Within rev-vdW-DF2, the reaction MoF2* → MoF* + F* on Mo(110) (remark: this method puts whole depositions too far uphill) is found to have a reaction energy with each species adsorbed separately of 0.30 eV.
the reaction Ru(PhEt)* → Ru(cyclo[C(CH2CH2)CHCHCHCHCH])* + H* on Ru(10-15) (PhEt: ethylbenzene) was studied in r2SCAN+rVV10//rev-vdW-DF2 (remark: this method puts whole depositions too far uphill), where its reaction energy with each species adsorbed separately equals -0.36 eV.